DFT results

HSE06 on r2SCAN geometries run on an extra Ir atom in amorphous SiOCN with 11% H, mean over cells' lowest sites (remark: not checked against measurements; the glass is a bond-switching model) finished: (+1/+2) thermodynamic transition level above the valence band edge = 0.45 eV, (0/+1) thermodynamic transition level above the valence band edge = 1.90 eV, (-1/0) thermodynamic transition level above the valence band edge = 3.21 eV
DD-PBE0 on r2SCAN geometries run on extra Bi atom in porous organosilicate glass (SiCOH) with two methyl groups to three Si, ground-state site in each structural model, averaged over models (remark: not checked against measurements; the glass is a bond-switching model) finished: (+1/+2) thermodynamic transition level above the valence band edge = 3.47 eV, (0/+1) thermodynamic transition level above the valence band edge = 4.83 eV, (-1/0) thermodynamic transition level above the valence band edge = 8.15 eV
r2SCAN with HSE06 band edges run on lead zirconate titanate 50/50 in R3m, substitutional Ru impurity at the Zr site (remark: less sure for a partly filled d or f shell; the host's gap is unsure) finished: (0/+1) thermodynamic transition level above the valence band edge = 1.82 eV, (0/+1) thermodynamic transition level below the conduction band edge = 2.06 eV
r2SCAN meta-GGA run on a-SiOₓ with x = 1.75 and one extra Mg atom, ground-state site in each structural model, averaged over models (remark: not checked against measurements; the glass is a bond-switching model) finished: (0/+2) thermodynamic transition level above the valence band edge = 2.19 eV